Calculated properties

Gd2Fe17B3 in R-3m, rhombohedral by PBE+U -> volume 12.5 Å³/atom
Pb2ZrTiO6 in P4mm, tetragonal by PBE -> volume 14.3 Å³/atom